| Crystal | Symmetry | Case | Method | Remark | Result |
|---|---|---|---|---|---|
| molybdenum nitride MoN | Pnma, no. 62 | point defect H_i, alternative low-energy configuration, H coordinated to 3 Mo and 4 N, 1.73 Å from the closest Mo site of the defect-free lattice | r²SCAN | not checked against measurements | energy relative to the most stable r2SCAN site (H with 3 Mo and 4 N neighbors) excluding zero-point energy 0.08 eV |
| Ag | Fm-3m, no. 225 | point defect H_i, alternative low-energy site, H coordinated by 4 Ag, 1.78 Å from the nearest ideal Ag position | r²SCAN+rVV10 on rescaled r²SCAN geometries | not checked against measurements | energy relative to the most stable r2SCAN site (H with 6 Ag neighbors) excluding zero-point energy 0.08 eV |
| intermetallic TiAl3 | I4/mmm, no. 139 | point defect H_i, alternative low-energy configuration, H coordinated to 3 Al and 2 Ti, 1.72 Å from the closest Al site of the defect-free lattice | RPBE on rescaled r²SCAN geometries | not checked against measurements | energy relative to the most stable r2SCAN site (H with 1 Ti and 4 Al neighbors) excluding zero-point energy 0.20 eV |
| titanium aluminum nitride TiAlN2 | I41/amd, no. 141 | point defect H_i, alternative low-energy site, H coordinated by 1 N, 1.00 Å from the nearest ideal N position | RPBE on rescaled r²SCAN geometries | not checked against measurements | relative energy (above r2SCAN's most stable site, which has H next to 2 Ti and 4 N and 2 Al; without zero-point energy) 0.10 eV |
| molybdenum silicide Mo3Si | Pm-3n, no. 223 | point defect O_i, alternative low-energy configuration, O coordinated to 1 Si and 3 Mo, 1.25 Å from the closest Si site of the defect-free lattice | r²SCAN | not checked against measurements | energy relative to the most stable r2SCAN site (O with 1 Si and 3 Mo neighbors) excluding zero-point energy 0.13 eV |
| TaN | P-6m2 | interstitial C, another low site, C takes a site of N and pushes that atom out, C next to 6 Ta, host N displaced off the lattice sites, 0.03 Å from the nearest ideal N site | r²SCAN | not checked against measurements | relative energy (above r2SCAN's most stable site, which has C next to 1 N, host N displaced off the lattice sites; without zero-point energy) 0.05 eV |
| intermetallic Mo3Al | Pm-3n, no. 223 | point defect O_i, alternative low-energy configuration, O coordinated to 1 Al and 2 Mo, 1.41 Å from the closest Al site of the defect-free lattice | r²SCAN | not checked against measurements | energy relative to the most stable r2SCAN site (O with 1 Al and 3 Mo neighbors) excluding zero-point energy 0.12 eV |
| titanium silicide TiSi2 | Fddd, no. 70 | point defect P_i, another low site, P takes a site of Si and pushes that atom out, P next to 5 Si and 5 Ti, host Si displaced off the lattice sites, 0.21 Å from the nearest ideal Si site | PBEsol on rescaled r²SCAN geometries | not checked against measurements; a lower, broken-up form of the interstitial isn't counted | relative energy (above r2SCAN's most stable site, which has P next to 4 Si and 4 Ti, host Si displaced off the lattice sites; without zero-point energy) -0.02 eV |
| intermetallic PtAl2 | Fm-3m, no. 225 | point defect Cl_i, alternative low-energy site, Cl coordinated by 2 Al and 2 Pt, 1.57 Å from the nearest ideal Al position, with host Al displaced off-lattice | r²SCAN | not checked against measurements; a lower, broken-up form of the interstitial isn't counted | energy above the r2SCAN ground-state configuration (Cl coordinated by 3 Pt and 4 Al, host Al displaced from its lattice position, ZPE not included) 0.14 eV |
| nickel silicide NiSi | Pnma, no. 62 | point defect F_i, another low site, F takes a site of Si and pushes that atom out, F next to 1 Si and 2 Ni, host Si displaced off the lattice sites, 0.64 Å from the nearest ideal Si site | PBEsol on rescaled r²SCAN geometries | not checked against measurements | relative energy (above r2SCAN's most stable site, which has F next to 1 Si and 2 Ni, host Si displaced off the lattice sites; without zero-point energy) 0.18 eV |
| zirconium silicide ZrSi2 | Cmcm, no. 63 | point defect H_i, alternative low-energy configuration, H coordinated to 1 Si and 2 Zr, 1.47 Å from the closest Si site of the defect-free lattice | r²SCAN+rVV10 on rescaled r²SCAN geometries | not checked against measurements | energy relative to the most stable r2SCAN site (H with 2 Si and 2 Zr neighbors) excluding zero-point energy 0.02 eV |
| titanium silicide TiSi | Pnma, no. 62 | point defect O_i, alternative low-energy configuration, O coordinated to 4 Ti and 2 Si, 1.91 Å from the closest Ti site of the defect-free lattice | r²SCAN+rVV10 on rescaled r²SCAN geometries | not checked against measurements | energy relative to the most stable r2SCAN site (O with 1 Si and 3 Ti neighbors) excluding zero-point energy 0.09 eV |
| Pt | Fm-3m | interstitial H, another low site, H next to 3 Pt, 1.71 Å from the nearest ideal Pt site | PBEsol on rescaled r²SCAN geometries | not checked against measurements; run without spin, though r2SCAN would give the crystal moments | energy relative to the most stable r2SCAN site (H with 4 Pt neighbors) excluding zero-point energy 0.00 eV |
| intermetallic RhAl | Pm-3m, no. 221 | point defect N_i, alternative low-energy configuration, N coordinated to 2 Al and 4 Rh, 1.49 Å from the closest Al site of the defect-free lattice | r²SCAN | not checked against measurements | energy relative to the most stable r2SCAN site (N with 2 Rh and 4 Al neighbors) excluding zero-point energy 0.03 eV |
| intermetallic NiAl | Pm-3m, no. 221 | point defect P_i, alternative low-energy configuration, P coordinated to 4 Ni and 2 Al, 1.41 Å from the closest Ni site of the defect-free lattice | PBEsol on rescaled r²SCAN geometries | not checked against measurements | energy relative to the most stable r2SCAN site (P with 4 Ni and 4 Al neighbors) excluding zero-point energy -0.02 eV |
| CuAl2 | I4/mcm | interstitial I, another low site, I takes a site of Al and pushes that atom out, I next to 4 Cu and 12 Al, host Al displaced off the lattice sites, 0.18 Å from the nearest ideal Al site | r²SCAN+rVV10 on rescaled r²SCAN geometries | not checked against measurements; the small cell strains the interstitial, raising its energy | relative energy (above r2SCAN's most stable site, which has I next to 8 Al and 4 Cu, host Al displaced off the lattice sites; without zero-point energy) 0.02 eV |
| titanium aluminum carbide Ti2AlC | P63/mmc, no. 194 | point defect H_i, alternative low-energy configuration, H coordinated to 3 Al and 2 Ti, 1.76 Å from the closest Al site of the defect-free lattice | r²SCAN | not checked against measurements | energy relative to the most stable r2SCAN site (H with 1 Al and 3 Ti neighbors) excluding zero-point energy 0.22 eV |
| titanium nitride TiN | Fm-3m, no. 225 | point defect B_i, alternative low-energy site, B coordinated by 4 N, 1.84 Å from the nearest ideal N position | r²SCAN+rVV10 on rescaled r²SCAN geometries | not checked against measurements | energy relative to the most stable r2SCAN site (B with 3 N and 1 Ti neighbors) excluding zero-point energy 0.05 eV |
| intermetallic AuAl2 | Fm-3m, no. 225 | point defect N_i, alternative low-energy configuration, N coordinated to 3 Al and 1 Au, 1.51 Å from the closest Al site of the defect-free lattice | RPBE on rescaled r²SCAN geometries | not checked against measurements | energy relative to the most stable r2SCAN site (N with 4 Al and 1 Au neighbors) excluding zero-point energy -0.02 eV |
| Ir | Fm-3m, no. 225 | point defect H_i, alternative low-energy site, H coordinated by 4 Ir, 1.67 Å from the nearest ideal Ir position | PBEsol on rescaled r²SCAN geometries | not checked against measurements | energy relative to the most stable r2SCAN site (H with 6 Ir neighbors) excluding zero-point energy 0.32 eV |